[DFT-PBEsol] Fr2BiF6 [P-3m1] (remark: doubtful: the average over energy may be far from the value at the Fermi level itself, and can even change the other way): DOS within ~0.2 eV of E_F = 0.578 states/eV per atom
[GAM] CaZnIn4, slab cut parallel to the (110) plane, thickness ≈ 13 Å, indices referred to the ordered cell, Mg substituted for the outermost Ca: DOS within ~0.2 eV of E_F = 0.408 states/eV per atom
[DFT-r2SCAN] Ta4Ga2C [Pbam, No. 55], (100) face, 10.8 Å thick film: DOS within ~0.2 eV of E_F = 0.655 states/eV per atom
[HISS] MgNi2Al [Fm-3m, No. 225], (110) face, 8.3 Å thick film: DOS within ~0.2 eV of E_F = 0.334 states/eV per atom